Computed values

Calculations on NO/Mo(321) with rev-vdW-DF2 (remark: some starts fell apart, so it may be short-lived) yield a shortest adsorbate-to-substrate N–Mo bond distance of 2.01 Å, a shortest adsorbate-to-substrate O–Mo bond distance of 2.00 Å and an intramolecular N–O bond length of the adsorbed species of 1.40 Å.